Calculated properties

TASK predicts that substitutional Mg on the Ge site in pyrite-type GeN2 (12.5% Mg) has a calculated largest spacing between adjacent energy levels near the Fermi level of 2.884 eV and a calculated E_gap (HOMO-LUMO) of 0.000 eV.

DFT-HSE06 predicts that Li substituting for Cu in Sc2Rh5CuB2 in P4/mbm (1 in 4) (remark: doubtful: it includes the strain energy of another functional's geometry) has a substitutional energy of -0.33 eV.

DFT-HSE06 predicts that LaYNb2O8 in I-4 has a calculated electronic band gap of 5.69 eV.

DFT-r2SCAN predicts that Mg2Cd3Se2Te3 in Imm2 has an effective mass of electrons of 0.15 m₀.

vdW-DF2 gives the (100) face of La2YNi2B2N3 in I4/mmm (5.5 Å film) (remark: doubtful: it includes the strain energy of another functional's geometry) a surface formation energy of 1.38 J/m².

DFT-HSE06 predicts that GaSb-I has a calculated largest spacing between adjacent energy levels near the Fermi level of 0.737 eV and a calculated E_gap (HOMO-LUMO) of 0.737 eV. Experimentally, GaSb (F-43m) has a band gap of 0.68 eV (zinc-blende, direct).

AM05 predicts that a neutral H interstitial in Sc6In2N in Fm-3m (36-atom cell, from the pure elements) (remark: doubtful: it includes the strain energy of another functional's geometry) has an E_f of -0.71 eV.

PET-OMat-S (machine-learned potential) predicts that Hf4Ir4Co4Zn3In in P-43m has a G_Hill of 66.64 GPa, a Young's modulus (Voigt–Reuss–Hill average) of 178.2 GPa, a highest Γ-point phonon frequency of the simulation cell of 212.6 cm^-1, a mixing energy relative to HfIrCoIn and HfIrCoZn in the F-43m structure of 5.637 meV/atom, a νH of 0.337 and a polycrystalline longitudinal sound velocity of 4.421 km s⁻¹.